Calculated properties

| Crystal | Space group | System | Theory | Remark | Result |
|---|---|---|---|---|---|
| LiSnBr$_{3}$(11$\bar{2}$0) surface | R3c | film thickness 14.4 Å | BEEF-vdW | - | calculated band gap 2.75 eV |
| BaMgO$_{2}$ | P4/nmm | - | rigid-ion Morse (force field) | - | lowest optical phonon at the zone centre (negative if imaginary) 63.02 cm⁻¹ |
| Mg$_{14}$GaSn | P4/mmm | neutral gallium self-interstitial (Ga$_{i}$), 32-atom supercell | LDA | - | density of states within about 0.4 eV of the Fermi level 0.398 states/eV per atom |
| TiHf$_{4}$NbC$_{6}$ | P3m1 | substitutional zirconium impurity at the hafnium site (ZrHf) (site 1 of 4), 1 out of 16 | r²SCAN | - | substitution energy 0.22 eV |
| La2Ir4CuGa3 | P-4m2 | neutral Ga vacancy (4-fold site), 30-atom cell | r²SCAN | - | density of states within about 0.4 eV of the Fermi level 0.478 states/eV per atom |
| Y$_{3}$AgZn$_{2}$(110) surface | P4/mmm | film thickness 10.0 Å | HISS | - | density of states within about 0.2 eV of the Fermi level 0.668 states/eV per atom |
| KInP2S7 | C2 | Ge substituting for P, 1 in 6 | SevenNet-l3i5 (machine-learned potential) | - | substitution energy 0.27 eV |
| Sr$_{2}$PdIn$_{2}$Sn$_{4}$ | I4/mmm | neutral indium antisite on the tin site (InSn), 36-atom supercell, elemental reference states | LDA | doubtful: it includes the strain energy of another functional's geometry | formation energy -0.01 eV |
| CuIn$_{5}$S$_{4}$Se$_{4}$ | P$\bar{4}$2m | neutral selenium antisite on the indium site (SeIn) (next to 4 Se), 28-atom supercell | HSE06 | - | calculated gap between filled and empty levels 0.000 eV |
| NbSi | P2$_{1}$3 | - | HSE06 | - | density of states within about 0.4 eV of the Fermi level 0.327 states/eV per atom |
| MnFeTi$_{3}$O$_{8}$ | Cm | - | PBEsol | not the ground state | volume 10.8 Å³/atom |
| monoclinic NaSc7C6 | P2_1 | pair in the far arrangement | r²SCAN | doubtful: it includes the strain energy of another functional's geometry | interaction energy of the pair (negative for attraction) 0.570 eV |
| HgGaAlS$_{3}$Se | P1 | - | PBEsol | - | mean electron effective mass 0.19 m_e |
| WN | P6$_{3}$mc | substitutional indium impurity at the tungsten site (InW) (site 2 of 2), 1 out of 16 | PET-OMAD-S (machine-learned potential) | - | substitution energy 3.26 eV |
| Mg$_{2}$BiN(11$\bar{2}$0) surface | R$\bar{3}$m | film thickness 6.6 Å | HSE06 | - | calculated band gap 0.39 eV |
| MnB | Cmcm | (100) surface, 7.3 Å film | HSE06 | - | work function 4.05 eV |